Computed values

Crystal & System & Functional & Remark & Result \\
\hline
magnesium-doped tetragonal ZrO$_{2}$ (space group P42/nmc) with Mg on 3.12% of its cation sites and compensating vacancies on 1.56% of its O sites & unstressed, disorder represented by a single Zr$_{31}$MgO$_{63}$ quasirandom cell & DFT (LDA) & the same calculation in r2SCAN+rVV10 missed its lab check & energy relative to the polar orthorhombic Pca2_1 phase -2.2 meV per formula unit \\
InGaZnO$_{4}$ (amorphous, quench rate = 3 K/ps) & Ga atom (bonded to 4 O; 2.97 Å from the defect) at an O vacancy holding one H (charge +1; as H on metal; the missing O was bonded to 2 In and 1 Zn; nearest metals Zn at 2.1 Å, In at 2.1 Å, In at 2.1 Å, Ga at 3.0 Å and Zn at 3.5 Å) & LAK on r2SCAN geometries & such values missed their lab check; a learned potential made the glass; the sign means little, as η is near 1 & ⁷¹Ga NMR quadrupolar coupling parameter C_Q -18.6 MHz \\